Q: What does HSE06 hybrid DFT give for an IrHf$_{4}$As(101) slab (P4/mcc) (8.4-Å-thick slab)?
A: The mean density of states in a window of roughly ±0.2 eV centred on E$_{F}$ is 0.609 states/eV per atom.

Task: estimate the DFT (PBEsol) result for Ca$_\text{Mg}$ (next to 3 Ag, 4 Au, 6 Mg and 1 Rh) in AgAu$_{2}$RhMg$_{4}$ (R$\bar{3}$m) (1/16 substitution).
Answer: mean density of states in a window of roughly ±0.4 eV centred on E$_{F}$ 0.347 states/eV per atom

Q: What does r2SCAN meta-GGA give for a (100) film of LaPtAuSi2 (about 11 Å thick (on the ordered crystal's own axes), with Zn for the outermost Au)?
A: The work function Φ is 4.08 eV.

Q: What does HSE03 give for a SnPb$_{4}$S$_{4}$Se(010) slab (Cm) (4.2-Å-thick slab)?
A: The electron affinity is 3.02 eV.

Task: estimate the HSE06 hybrid DFT result for a Sn$_{2}$AgAu(010) slab (P2$_{1}$/m) (6.5-Å-thick slab).
Answer: theoretical band gap 0.00 eV

Q: What does HSE06 hybrid DFT give for a Hg$_{2}$Cd$_{2}$MgSe$_{5}$(100) slab (I$\bar{4}$m2) (6.5-Å-thick slab)?
A: The theoretical lowest direct band-gap energy E$_{dir}$ is 1.841 eV.

Task: estimate the r2SCAN meta-GGA result for Sb$_\text{Te}$ (site 1 of 2) in Cd$_{2}$Mg$_{2}$SeTe$_{3}$ (Pmm2) (1/12 substitution).
Answer: theoretical largest spacing between adjacent energy levels near the Fermi level 1.514 eV and theoretical electronic gap between occupied and empty levels 0.000 eV

Task: estimate the DFT (PBEsol) result for Sn$_{2}$TiZrZn$_{2}$O$_{10}$ (Cm).
Answer: electron band mass 0.65 m0